First-principles data

| Formula | Symmetry | System | Functional | Remark | Result |
|---|---|---|---|---|---|
| 4H-silicon carbide | - | Cl–Ti defect pair (Cl_C–Ti_Si) | DFT-HSE06 | - | (0/-) charge transition level above the VBM 2.97 eV; (0/-) charge transition level below the CBM 0.17 eV |
| LaTa3O9 | C2/m | Mg on La's site | r2SCAN with HSE06 band edges | further charges may be stable | (+/-) charge transition level above the VBM 0.77 eV; (+/-) charge transition level below the CBM 3.03 eV |
| tetragonal scheelite BVO | - | Si atom occupying a vanadium lattice site (Si_V) | r2SCAN with HSE06 band edges | further charges may be stable | (+/-) charge transition level above the VBM 0.37 eV; (+/-) charge transition level below the CBM 2.91 eV |
| AgCuInGaTe4 | I-4, no. 82 | Ga vacancy (V_Ga) | r2SCAN+rVV10 with HSE06 band edges | further charges may be stable | (0/2-) charge transition level above the VBM 0.38 eV; (0/2-) charge transition level below the CBM 0.73 eV; (2-/3-) charge transition level above the VBM 0.66 eV; (2-/3-) charge transition level below the CBM 0.44 eV |
| AgCu2PSe4 | I-42m, no. 121 | Ag vacancy (V_Ag) | DFT-HSE06 | - | (0/-) charge transition level above the VBM 0.04 eV; (0/-) charge transition level below the CBM 1.21 eV |
| YSc2N3 | P-3m1, no. 164 | O atom occupying a N lattice site (O_N), 2d (1/3, 2/3, z) with z = 0.82 | DFT-HSE06 | - | (+/0) charge transition level above the VBM 0.91 eV; (+/0) charge transition level below the CBM 0.00 eV |
| rutile tin dioxide | P42/mnm, no. 136 | Sb–vacancy defect pair (Sb_Sn–V_Sn) | DFT-r2SCAN | Sb_Sn–v_Sn can rearrange into a lower defect | (2-/3-) charge transition level above the VBM 1.36 eV |
| zircon-type hafnium silicate | - | Ti atom occupying a Hf lattice site (Ti_Hf) | DFT-r2SCAN | - | (0/-) charge transition level above the VBM 3.42 eV; (-/2-) charge transition level above the VBM 5.59 eV |
| zinc silicate phase III | - | H interstitial (H_i) | DFT-HSE06 | - | (+/-) charge transition level above the VBM 4.44 eV; (+/-) charge transition level below the CBM 0.26 eV |
| antimonselite (antimony triselenide) | - | Co atom occupying a Sb lattice site (Co_Sb), 4c site (0.36, 0.25, 0.96) | r2SCAN+rVV10 with HSE06 band edges | - | (2-/3-) charge transition level above the VBM 1.40 eV; (2-/3-) charge transition level below the CBM 0.01 eV |
| Al4C2SeS | I-4 | Si on Al's site | r2SCAN with HSE06 band edges | - | (+/0) charge transition level above the VBM 2.24 eV; (+/0) charge transition level below the CBM 0.04 eV |
| CsCdP3O9 | Pnma | Cd vacancy | r2SCAN with HSE06 band edges | further charges may be stable | (-/2-) charge transition level above the VBM 2.79 eV; (-/2-) charge transition level below the CBM 3.64 eV |